Simulation summary

Cd₂GeTe₄ [#82] by DFT-r2SCAN → min. optical phonon freq. at Γ (imag. as negative) 43.82 1/cm
ScZrN₂ [#123], [110] axis strained uniaxially by -0.5% by PET-OMAD-S (machine-learned potential) → V/N 11 Å3/atom
RbTlBa₂Br₆ [#146], cell parameters taken from KTlBa₂Br₆ by WC → calculated Eg^dir 4.453 eV
SrMgAsBr [#129] by PBE0-1/3 → calculated band gap 3.3 eV
Nb₇Ge [#200] by BEEF-vdW → electronic DOS in a window of about ±0.2 eV centered on the Fermi energy 0.884 states/eV per atom
Sc₂Si₃ [#44], cell parameters taken from Y₂Si₃ by optB88-vdW → electronic DOS in a window of about ±0.2 eV centered on the Fermi energy 0.445 states/eV per atom
Gd2Co5IrPt4 [Immm] by MACE-MPA-0 (machine-learned potential) → ΔHf -0.4 eV/atom
ordered Cd₀.₂₅Hg₀.₂₅Zn₀.₅Te [#111] by DFT-HSE06 → min. optical phonon freq. at Γ (imag. as negative) 31.21 1/cm